First-principles data

LaIrIn<sub>4</sub> intermetallic in Pmma by HSE06 hybrid DFT (remark: doubtful: the average over energy may be far from the value at the Fermi level itself, and can even change the other way) => DOS within ~0.4 eV of E<sub>F</sub> 0.333 states/eV per atom
MgCd<sub>5</sub>Te<sub>6</sub> (magnesium cadmium telluride) in Cm by HSE06 hybrid DFT => lattice parameter a 8.018 Å, b 13.89 Å, lattice parameter c 8.017 Å, density ρ 5.335 g/cm³, average nearest-neighbor distance ⟨d<sub>NN</sub>⟩ 2.824 Å, angle between the a and c axes of the conventional cell 109.5 °
HfTeHI in R3m, sheet, 2 layers by HSE06+D3(BJ) => computed electronic band gap 1.26 eV
FrY<sub>2</sub>F<sub>7</sub> (francium yttrium fluoride) in Cmmm by HSE06 hybrid DFT => lattice parameter a 7.018 Å, b 11.73 Å, lattice parameter c 4.407 Å